Relaxed structures from a DFT study of these cases:
- interstitial He in Ni3Al (Pm-3m)
- a neutral Al vacancy in Ni3Al (Pm-3m)
- He trapped at a vacancy of Al in Ni3Al (Pm-3m)
- a neutral Ni vacancy in Ni3Al (Pm-3m)
- He trapped at a vacancy of Ni in Ni3Al (Pm-3m)
- He migration by the interstitial mechanism in Ni3Al (Pm-3m)

They can include metastable forms, forms that only their symmetry keeps from distorting, and reference structures, such as a clean host or a free molecule. Many lattices were held, and may come from another functional. Learned potentials proposed many of the starting structures, and made any amorphous part.

A supercell (27 Al, 1 He and 81 Ni atoms), relaxed in r2SCAN:
109
Lattice="10.5702 0 0 0 10.5702 0 0 0 10.5702" pbc="T T T"
He 1.955 1.929 1.642
Ni 3.654 1.74 1.778
Ni 7.046 1.762 1.763
Ni 10.456 1.75 1.77
Ni 5.296 3.54 1.763
Ni 8.794 3.538 1.763
Ni 1.738 3.655 1.777
Ni 3.54 5.296 1.763
Ni 7.045 5.292 1.764
Ni 10.55 5.302 1.764
Ni 1.761 7.045 1.763
Ni 5.292 7.045 1.764
Ni 8.8 7.045 1.764
Ni 3.538 8.795 1.763
Ni 7.045 8.8 1.764
Ni 10.552 8.791 1.764
Ni 1.748 10.454 1.771
Ni 5.301 10.551 1.764
Ni 8.791 10.554 1.764
Ni 5.301 1.761 3.544
Ni 8.792 1.76 3.542
Al 7.045 3.528 3.53
Al 10.549 3.534 3.543
Ni 1.76 5.301 3.544
Ni 5.292 5.292 3.533
Ni 8.8 5.291 3.532
Al 3.528 7.046 3.529
Al 7.046 7.047 3.53
Al 10.563 7.046 3.531
Ni 1.76 8.792 3.542
Ni 5.29 8.8 3.532
Ni 8.801 8.802 3.532
Al 3.534 10.549 3.544
Al 7.046 10.563 3.531
Al 10.556 10.557 3.537
Ni 1.746 1.748 3.64
Al 3.542 3.545 3.551
Ni 3.538 1.761 5.297
Ni 7.045 1.761 5.293
Ni 10.552 1.761 5.301
Ni 1.76 3.538 5.298
Ni 5.292 3.53 5.295
Ni 8.8 3.53 5.293
Ni 3.53 5.293 5.295
Ni 7.045 5.289 5.29
Ni 10.563 5.291 5.293
Ni 1.76 7.045 5.293
Ni 5.288 7.045 5.29
Ni 8.803 7.046 5.29
Ni 3.529 8.8 5.293
Ni 7.045 8.804 5.29
Ni 10.563 8.802 5.292
Ni 1.76 10.553 5.301
Ni 5.291 10.563 5.293
Ni 8.801 10.564 5.292
Ni 1.761 1.761 7.045
Ni 5.292 1.761 7.046
Ni 8.8 1.76 7.046
Al 3.527 3.527 7.048
Al 7.047 3.528 7.047
Al 10.564 3.528 7.047
Ni 1.76 5.292 7.046
Ni 5.289 5.289 7.046
Ni 8.803 5.289 7.047
Al 3.527 7.047 7.047
Al 7.047 7.047 7.048
Al 10.564 7.047 7.047
Ni 1.76 8.8 7.046
Ni 5.288 8.804 7.047
Ni 8.804 8.804 7.047
Al 3.528 10.564 7.047
Al 7.046 10.564 7.047
Al 10.563 10.563 7.047
Ni 3.54 1.761 8.797
Ni 7.045 1.761 8.802
Ni 10.55 1.761 8.791
Ni 1.76 3.54 8.797
Ni 5.295 3.531 8.798
Ni 8.799 3.53 8.802
Ni 3.53 5.295 8.798
Ni 7.046 5.289 8.804
Ni 10.563 5.291 8.802
Ni 1.76 7.045 8.802
Ni 5.289 7.046 8.804
Ni 8.804 7.046 8.806
Ni 3.529 8.799 8.802
Ni 7.045 8.804 8.806
Ni 10.563 8.801 8.803
Ni 1.76 10.551 8.791
Ni 5.291 10.563 8.802
Ni 8.801 10.564 8.803
Ni 1.739 1.744 10.439
Al 3.553 3.553 10.541
Ni 5.297 1.761 10.555
Ni 8.794 1.761 10.557
Al 7.045 3.527 10.567
Al 10.546 3.54 10.553
Ni 1.761 5.297 10.555
Ni 5.295 5.295 10.565
Ni 8.799 5.292 10.566
Al 3.527 7.045 10.567
Al 7.047 7.047 10.566
Al 10.564 7.046 10.566
Ni 1.76 8.794 10.557
Ni 5.292 8.799 10.566
Ni 8.8 8.801 10.566
Al 3.54 10.545 10.552
Al 7.045 10.564 10.566
Al 10.551 10.552 10.56

A supercell (26 Al, 1 He and 81 Ni atoms), relaxed in r2SCAN:
108
Lattice="10.5702 0 0 0 10.5702 0 0 0 10.5702" pbc="T T T"
Al 3.512 -0.001 0
Al 7.057 -0.001 0
Ni 1.775 1.774 0
Ni 5.285 1.757 0
Ni 8.795 1.774 0.001
Al -0.001 3.512 0
Al 3.525 3.524 0
Al 7.045 3.524 0
Ni 1.757 5.284 0
Ni 5.285 5.284 0
Ni 8.812 5.284 0
Al 3.525 7.044 0
Al 7.045 7.044 0
Al -0.001 7.057 0
Ni 1.775 8.794 -0.001
Ni 5.285 8.812 0
Ni 8.794 8.794 0.001
He 10.569 10.568 0.001
Ni 5.285 -0.001 1.758
Ni 8.795 0 1.775
Ni 0 1.774 1.775
Ni 3.521 1.757 1.758
Ni 7.048 1.757 1.759
Ni 1.758 3.521 1.759
Ni 5.284 3.522 1.763
Ni 8.812 3.521 1.759
Ni 0 5.284 1.758
Ni 3.523 5.284 1.763
Ni 7.046 5.284 1.763
Ni 1.758 7.048 1.758
Ni 5.285 7.046 1.762
Ni 8.812 7.048 1.759
Ni -0.001 8.794 1.775
Ni 3.521 8.811 1.758
Ni 7.048 8.812 1.759
Ni 1.774 10.569 1.775
Al -0.001 -0.001 3.513
Al 3.524 -0.001 3.525
Al 7.045 -0.001 3.525
Ni 1.758 1.757 3.522
Ni 5.284 1.761 3.524
Ni 8.812 1.757 3.522
Al -0.001 3.524 3.525
Al 3.52 3.52 3.521
Al 7.049 3.52 3.521
Ni 1.762 5.284 3.524
Ni 5.285 5.284 3.525
Ni 8.808 5.284 3.524
Al -0.001 7.045 3.525
Al 3.52 7.049 3.521
Al 7.049 7.049 3.521
Ni 1.757 8.811 3.522
Ni 5.285 8.807 3.524
Ni 8.812 8.812 3.522
Ni 1.757 -0.001 5.285
Ni 5.285 -0.001 5.286
Ni 8.812 -0.001 5.286
Ni -0.001 1.757 5.285
Ni 3.523 1.761 5.286
Ni 7.047 1.761 5.286
Ni 1.762 3.522 5.285
Ni 5.285 3.524 5.285
Ni 8.808 3.522 5.286
Ni -0.001 5.284 5.286
Ni 3.524 5.284 5.285
Ni 7.045 5.284 5.285
Ni 1.761 7.046 5.285
Ni 5.285 7.045 5.285
Ni 8.808 7.046 5.286
Ni -0.001 8.812 5.285
Ni 3.522 8.807 5.285
Ni 7.047 8.807 5.285
Al 3.524 -0.001 7.045
Al 7.045 -0.001 7.046
Ni 1.758 1.757 7.049
Ni 5.285 1.761 7.047
Ni 8.812 1.757 7.05
Al -0.001 3.524 7.046
Al 3.52 3.52 7.05
Al 7.049 3.52 7.05
Ni 1.762 5.284 7.047
Ni 5.285 5.284 7.045
Ni 8.808 5.284 7.047
Al -0.001 7.044 7.046
Al 3.52 7.049 7.05
Al 7.049 7.049 7.05
Ni 1.758 8.811 7.049
Ni 5.285 8.807 7.047
Ni 8.812 8.811 7.049
Al -0.001 -0.001 7.058
Ni 5.285 -0.001 8.813
Ni 0 1.774 8.796
Ni 3.521 1.757 8.812
Ni 7.049 1.757 8.813
Ni 1.758 3.521 8.812
Ni 5.285 3.522 8.808
Ni 8.812 3.52 8.812
Ni -0.001 5.284 8.813
Ni 3.523 5.284 8.808
Ni 7.047 5.284 8.808
Ni 1.758 7.048 8.812
Ni 5.285 7.046 8.808
Ni 8.812 7.048 8.812
Ni 0 8.794 8.796
Ni 3.521 8.811 8.812
Ni 7.048 8.811 8.812
Ni 1.775 10.569 8.795
Ni 8.795 10.569 8.796

A supercell (27 Al, 1 He and 80 Ni atoms), relaxed in r2SCAN:
108
Lattice="10.5702 0 0 0 10.5702 0 0 0 10.5702" pbc="T T T"
Al 7.045 0.012 0
Ni 5.239 1.761 0
Ni 8.851 1.761 0
Al 3.53 3.531 0
Al 7.046 3.509 0
Al 10.562 3.53 0
Ni 1.762 5.241 0
Ni 5.284 5.284 0
Ni 8.808 5.284 0
Al 0.012 7.046 0
Al 3.51 7.047 0
Al 7.047 7.046 0
Ni 5.285 8.807 0
Ni 8.808 8.808 0
Ni 1.761 8.853 0
Al 3.531 10.56 0
Al 10.563 10.563 0
Ni 3.538 1.762 1.803
Ni 7.044 1.761 1.752
Ni 10.554 1.762 1.803
Ni 1.763 3.539 1.803
Ni 5.282 3.525 1.765
Ni 8.81 3.525 1.764
Ni 3.525 5.282 1.764
Ni 7.045 5.284 1.758
Ni 10.569 5.281 1.764
Ni 1.761 7.045 1.753
Ni 5.284 7.045 1.758
Ni 8.808 7.045 1.758
Ni 3.525 8.81 1.765
Ni 7.045 8.808 1.758
Ni 10.569 8.811 1.765
Ni 1.763 10.557 1.803
Ni 5.281 10.569 1.764
Ni 8.81 10.568 1.765
Ni 1.762 1.762 3.53
Ni 5.303 1.761 3.534
Ni 8.788 1.761 3.534
Al 3.53 3.529 3.54
Al 7.046 3.527 3.516
Al 10.563 3.529 3.539
Ni 1.762 5.302 3.534
Ni 5.288 5.287 3.524
Ni 8.804 5.287 3.524
Al 3.528 7.046 3.516
Al 7.046 7.045 3.519
Al 10.565 7.045 3.516
Ni 1.762 8.789 3.534
Ni 5.288 8.804 3.523
Ni 8.805 8.804 3.524
Al 3.53 10.562 3.539
Al 7.046 10.564 3.516
Al 10.563 10.563 3.54
Ni 3.529 1.761 5.285
Ni 7.045 1.761 5.285
Ni 10.565 1.761 5.285
Ni 1.761 3.529 5.286
Ni 5.293 3.528 5.285
Ni 8.799 3.528 5.285
Ni 3.529 5.292 5.285
Ni 7.045 5.287 5.285
Ni 10.565 5.292 5.285
Ni 1.762 7.044 5.285
Ni 5.288 7.044 5.285
Ni 8.804 7.045 5.285
Ni 3.529 8.798 5.285
Ni 7.045 8.803 5.285
Ni 10.565 8.799 5.285
Ni 1.762 10.564 5.285
Ni 5.293 10.564 5.285
Ni 8.799 10.565 5.285
Ni 1.761 1.761 7.039
Ni 5.303 1.76 7.036
Ni 8.789 1.761 7.037
Al 3.53 3.529 7.031
Al 10.563 3.529 7.031
Ni 1.761 5.303 7.036
Ni 5.288 5.287 7.046
Ni 8.804 5.287 7.047
Ni 1.761 8.788 7.036
Ni 5.288 8.804 7.047
Ni 8.805 8.804 7.046
Al 3.53 10.562 7.03
Al 10.563 10.562 7.03
Al 7.046 3.527 7.055
Al 3.528 7.046 7.054
Al 7.047 7.046 7.051
Al 10.564 7.046 7.054
Al 7.046 10.564 7.054
Ni 3.536 1.76 8.766
Ni 7.044 1.761 8.818
Ni 10.556 1.761 8.768
Ni 1.762 3.539 8.766
Ni 5.281 3.525 8.806
Ni 8.81 3.524 8.806
Ni 3.525 5.282 8.806
Ni 7.045 5.284 8.812
Ni 10.569 5.281 8.806
Ni 1.761 7.045 8.817
Ni 5.285 7.045 8.812
Ni 8.808 7.045 8.812
Ni 3.525 8.81 8.806
Ni 7.045 8.808 8.812
Ni 10.569 8.811 8.806
Ni 1.761 10.556 8.766
Ni 5.281 10.568 8.806
Ni 8.811 10.568 8.806
He 1.768 1.765 10.564
